First-principles data

Within DFT-r2SCAN, tetragonal Mg$_{2}$Cd$_{3}$Se$_{5}$ in No. 119 ((001) in-plane biaxial strain of -0.5%) is found to have a softest optical mode frequency at q = 0 (negative if unstable) of 36.52 cm^-1, a direction-averaged optical dielectric constant of 5.413 and a directionally averaged long-wavelength refractive index of 2.327.
orthorhombic Sc$_{2}$GaN$_{3}$ in No. 47 was studied in DFT-r2SCAN, where its atomic volume equals 10.9 Å³ per atom.
Within HISS, hexagonal SrNiP in No. 187 (at the lattice parameters of SrPtP) is found to have a density of states within about 0.2 eV of the Fermi energy of 0.340 states/eV per atom and a near-E$_{F}$ spin polarization of -23.59 %.
Within vdW-DF3-opt1, tetragonal MgAg$_{2}$GeSe$_{4}$ in No. 82 is found to have an atomic volume of 25.2 Å³ per atom.